When an O atom (neighbours Ga at 1.86 Å (which has 5 O), Zn at 1.89 Å (3 O), Zn at 1.99 Å (4 O), Zn at 2.40 Å (4 O); 2.38 Å from the defect) at an O vacancy holding two H (charge +1; as two H on metals; the missing O was bonded to 2 Ga and 2 Zn; nearest metals Ga at 2.0 Å, Zn at 2.0 Å, Zn at 2.3 Å, Ga at 2.4 Å and Ga at 3.3 Å) in a-Ga-Zn-O (cation ratio Ga:Zn = 5:1) is calculated with HSE06 on r2SCAN geometries (remark: a learned potential made the glass; this form is never the stable one in HSE06), the oxygen-17 isotropic hyperfine coupling (HFC) is -27.0 MHz, the smallest-magnitude ¹⁷O A-tensor principal component is 6.0 MHz, the ¹⁷O hyperfine coupling A_yy (intermediate-magnitude principal value) is 6.0 MHz and the principal value of A(¹⁷O) with the largest magnitude is -94.0 MHz.
We ran LDA on wz-ZnO ((0001) film, +1% epitaxial strain) (remark: not checked against measurements) and found that its static dielectric tensor component ε_11 = ε_22 at constant strain (3 ∥ c) is 9.56 and its static dielectric constant parallel to c at constant strain, ε_∥^S is 10.34.
We ran LDA on h-BN-like GaN with 25% Gd substitution on the cation sublattice, layers constrained to be planar (fully relaxed, single Ga₃₆Gd₁₂N₄₈ SQS) (remark: the same calculation in HSE06 missed its lab check; 4f levels left out) and found that its calculated E_g (counting any defect levels) is 1.18 eV.
We ran r2SCAN-D4/SMD//B3LYP-D4 with no outer waters on the aqueous conversion of [Sb(NH2OH)(OH)3] (seesaw, singlet, ligand bound by 1 amine N, protonated at O on N) to [Sb(NH2O)(OH)2(H2O)] (seesaw, singlet, ligand bound by 1 O on N) (balanced by liquid water; ligand, in any protonation state: hydroxylamine) (remark: not checked against measurements) and found that its ΔG°(25 °C) is 5.3 kJ/mol.
When an O atom (bonded to 3 In and 1 Zn; 2.78 Å from the defect) at an O vacancy holding one H (charge +1; as H on metal; the missing O was bonded to 4 In and 1 Zn; nearest metals Zn at 1.9 Å, In at 2.4 Å, In at 2.6 Å, In at 2.8 Å and In at 2.8 Å) in a-In-Zn-O (cation ratio In:Zn = 5:1) is calculated with r2SCAN (remark: not checked against measurements; a learned potential made the glass; without the cell's charged background, about 0.2 eV higher per unit of positive charge; with the core hole its sign may differ), the O 1s BE shift (initial state only) vs. mean O BE of the defect-free film is 0.32 eV and the initial-state chemical shift of the O 1s XPS binding energy from the same atom's defect-free value is 0.42 eV.
We ran r2SCAN ΔSCF on r2SCAN+rVV10 geometries on a surface O atom (bonded to 3 Zr, and to Hf of the adsorbate; 0.9 Å below the adsorbate-free surface's top heavy atom) beside the adsorbed product of the step O-H* + Hf(NEtMe)4 → O-Hf(NEtMe)3* + HNEtMe on monoclinic ZrO₂(1̄11) hydroxylated to 4.5 bridged OH groups/nm² (adsorption density 0.75 nm⁻²) (remark: its lab check passed, but had no case like this; the product may have lower forms) and found that its O 1s XPS peak position on a binding-energy scale zeroed at the adsorbate-free surface's vacuum level and calibrated with one measured line is 534.58 eV, its binding energy offset of the oxygen 1s photoemission peak from the substrate's own peak is -0.08 eV, its initial-state term of ΔE_B(O 1s) relative to the substrate line is -0.04 eV and its final-state (screening) contribution to the O 1s binding energy shift from the substrate line is -0.04 eV.
When gaseous BBr3(OMe2)⁻ (doublet, in loosely held pieces, anion of: tribromo(dimethyl ether)boron) is calculated with ωB97X-D3(BJ), the zero-point energy is 2.169 eV.
When the gas-phase reaction FeI3 → FeI2 + I is calculated with a collision-limit estimate on r2SCAN-D4//PBE0-D3(BJ) (remark: not checked against measurements), the upper limit of log10 k∞ (k∞ in s⁻¹) at 200 °C is -4.8, the upper limit of log10 k∞ (k∞ in s⁻¹) at 300 °C is -1.2 and the upper limit of log10 k∞ (k∞ in s⁻¹) at 400 °C is 1.3.
When Sr substituting for Al (SrAl) in AlN (lowest-energy configuration for each charge state) is calculated with HSE06 (remark: not checked against measurements), the relaxation volume (charge state -1, electron reservoir at the VBM) is 16.9 Å3, the Ω_rel for q = -1 with E_F at the conduction-band minimum is 9.9 Å3, the linear strain dependence of the formation energy under in-plane biaxial tension on (001), defect charge -1, Fermi level pinned at the valence band edge is -467 meV/% and the formation energy change per unit tensile strain under [100] uniaxial stress, q = -1, E_F at the valence band maximum is -166 meV/%.
When an O atom (in C4H8O; bonded to C, and to Si of the surface) of reacted butanal (inserted into a surface Si-Si bond) on Si(100)-(2×1), with one Cl on each dimer atom (coverage 0.85 per nm²) is calculated with r2SCAN ΔSCF on r2SCAN+rVV10 geometries (remark: not checked against measurements; other products may be lower), the core-level O 1s binding-energy shift (relative to O bonded to C in gaseous butanal) is -1.05 eV, the initial-state part of the O 1s shift (relative to O bonded to C in gaseous butanal) is 1.59 eV and the final-state (screening) part of the O 1s shift (relative to O bonded to C in gaseous butanal) is -2.64 eV.
We ran rev-vdW-DF2 on the H-elimination step SiH₃OCH(CH₂N(CH₃)₂)(CH₃)(ad) → SiH₂OCH(CH₂N(CH₃)₂)(CH₃)(ad) + H(ad) on the Ni termination of δ-Ni₂Si(100) (axis convention b < a < c) (remark: it probably has a faster way to split) and found that its Si-H bond length in the transition state (breaking bond) is 2.11 Å, its absolute value of the transition-state imaginary frequency, frozen slab is 319 cm^-1, its q_Bader(ads) at the TS is 0.06 e and its ΔZPE‡ (forward) is -0.04 eV.
We ran B2GP-PLYP-D3(BJ)//ωB97X-D3(BJ) on the H-loss channel forming IrF₂⁻ in DEA to gaseous IrHF₂ (remark: not checked against measurements) and found that its thermochemical threshold E_th(0 K) is 0.00 eV.